DFT results

Compound	Space group	Method	Result
LiBaP	P63/mmc	r2SCANh	calculated electronic band gap 1.83 eV
Sr2FeWO6	I4	r2SCAN+U	calculated smallest valence-to-conduction band separation at the same k-point 0.87 eV